Computed values

According to HSE06 on r²SCAN geometries, an O atom (bonded to 3 In and 1 Zn; to 4 In without the defect; 3.20 Å from the defect) at an O vacancy (charge +2; the missing O was bonded to 1 In, 1 Ga and 2 Zn; nearest metals Zn at 2.2 Å, In at 2.5 Å, Ga at 2.7 Å, Zn at 3.0 Å and In at 3.5 Å) in amorphous InGaZnO4 (cooled at 3 K/ps) (remark: such values missed their lab check; a learned potential made the glass; includes a lasting rearrangement of the glass; the sign means little, as η is near 1) has a ¹⁷O C_Q of -2.54 MHz.